Computed values

DFT-r2SCAN run on PtAuBi2 in R-3m, neutral Bi vacancy, 28-atom cell finished: mean outward displacement of first-shell atoms from the defect site = -0.839 angstrom, maximum host-atom displacement = 1.021 angstrom
DFT-r2SCAN run on chalcopyrite ZnSiSb2, selenium-on-antimony substitution, 1/32 substitution (remark: doubtful) finished: ΔE_sub = 0.25 eV
DFT-PBEsol run on HgZn2S2Se in R3m, P substituting for S (next to 4 Zn), 1 in 8 (remark: doubtful) finished: net spin magnetization integrated over the cell = 0.312 Bohr magnetons, highest spin magnetic moment among all atomic sites = 0.044 Bohr magnetons
DFT-HSE06 run on monoclinic Pd5Au2Zn2 in C2/m, #12 (remark: doubtful: it includes the strain energy of another functional's geometry) finished: formation energy per atom = -0.40 eV/atom
r²SCAN+D3(BJ) run on trigonal MgAs2O6 in P-31m, #162 finished: m_e* = 0.39 mₑ
DFT-r2SCAN run on tetragonal ordered Hf2Ge0.5Si0.5 in P4/mcc, #124, (101) slab, 4.1 Å slab finished: density of electronic states g(E) within roughly 0.2 eV on either side of the Fermi level = 0.967 states/eV per atom
r²SCAN+rVV10 run on orthorhombic W2VReTe8 in Imm2, #44 finished: m_e* = 1.04 mₑ
DFT-r2SCAN run on orthorhombic AgAu2Ge in Cmcm, #63 (remark: doubtful: it includes the strain energy of another functional's geometry) finished: formation energy per atom = 0.11 eV/atom
DFT-HSE06 run on cubic MgScRhPd in F-43m, #216, (110) slab, 4.5 Å slab (remark: doubtful: it includes the strain energy of another functional's geometry) finished: E_surf = 1.37 J m-2
DFT-HSE06 run on tetragonal SrCuNiP2 in I-4m2, #119, (100) slab, 6.0 Å slab (remark: doubtful: it includes the strain energy of another functional's geometry) finished: E_surf = 1.09 J m-2
SOGGA run on monoclinic TaNb4Se2S2 in C2/m, #12 finished: density of electronic states g(E) within roughly 0.4 eV on either side of the Fermi level = 0.499 states/eV per atom
DFT-PBEsol run on tetragonal Sc3Pd2Zn in P4/mmm, #123, (110) slab, 7.0 Å slab finished: calculated band gap E_g = 0.00 eV